| formula | space group | theory | elastic constant C44 [GPa] | Poisson's ratio (Hill average) | longitudinal speed of sound in a polycrystal [km/s] | transverse speed of sound in a polycrystal [km/s] | elastic Debye temperature [K] |
|---|---|---|---|---|---|---|---|
| Hg2Mg2S3Se | P3m1 | PET-OMat-S (machine-learned potential) | 14.98 | 0.347 | 3.794 | 1.837 | 207.8 |